Computed values

the gas-phase reaction MoH2Cp2 + SiF(OH)(OSiH3)2 → MoH(OSiF(OSiH3)2)Cp2 + H2, second reactant: a molecular model of a silanol beside a fluoride; surface modeled: silica
functional: PBE0-D3(BJ)//ωB97X-D3(BJ)
remark: not checked against measurements
enthalpy of reaction at 298 K: -10.8 kJ mol⁻¹